First-principles data

Task: estimate the MACE-MPA-0 (machine-learned potential) result for Cs2Na2OIBr in I4mm.
Answer: stiffness matrix element C44 0.66 GPa and isotropic Poisson ratio (VRH) 0.350

Task: estimate the HISS result for Ra4S3O in C2/m.
Answer: mh* (harmonic average over directions) 0.548 m0 and mixing enthalpy with respect to P63/mmc RaO and P63/mmc RaS 93.33 meV atom⁻¹

Task: estimate the r2SCAN meta-GGA result for BaTe in Pm-3m (-1.5% biaxial strain in the (001) plane).
Answer: ΔE vs. the undeformed cell 5.422 meV atom⁻¹ and mean biaxial stress (tension positive) -1.462 GPa

Q: What does HSE12 give for TaNi3 in Pm-3m (remark: without LO-TO splitting)?
A: The top zone-centre optical mode is 244 1/cm.